DFT results

Formula  Space group  System  Method  Remark  Result
the aqueous half-reaction [SnF4(OH)2]²⁻ + 2 H⁺ + 2 e⁻ ⇌ [SnF4]²⁻ + 2 H2O  -  -  PBE0-D3(BJ)/SMD//B3LYP-D4 with no outer waters  the same calculation in ωB97M-V/SMD missed its lab check; the method's mean absolute error on like measurements is 0.38 V  standard reduction potential vs SHE -0.01 V
CaRh2Ge2  I4/mmm  -  r2SCAN  -  lattice constant a 4.142 Å; lattice constant c 10.4095 Å
C₂H₆* dissociation to 2 CH₃* on Mo(110)  -  -  harmonic transition-state theory on RPBE//rev-vdW-DF2  only an estimate, as no saddle converged; the reactant is unbound in this method, so this means little  log10 of the forward rate constant in s⁻¹ (200 °C) -7.0; log10 of the forward rate constant in s⁻¹ (300 °C) -4.1; log10 of the forward rate constant in s⁻¹ (400 °C) -2.1
clean Si(100)-p(2×2) with buckled dimers  -  surface Si atom (bonded to 3 Si, and to O of the adsorbate; 0.3 Å below the adsorbate-free surface's top heavy atom; one of 2 alike) beside reacted acetylacetone (enol) (split into C5H7O (on Si) and OH (on Si)), at a coverage of 0.85/nm²  r2SCAN ΔSCF on r2SCAN+rVV10 geometries  other products may be lower  core-level Si 2p3/2 binding energy (from the vacuum level of the adsorbate-free surface, calibrated to one measured line) 105.07 eV; core-level Si 2p3/2 binding-energy shift (relative to the substrate's own line) 0.82 eV; initial-state part of the Si 2p3/2 shift (relative to the substrate's own line) 0.54 eV; final-state (screening) part of the Si 2p3/2 shift (relative to the substrate's own line) 0.28 eV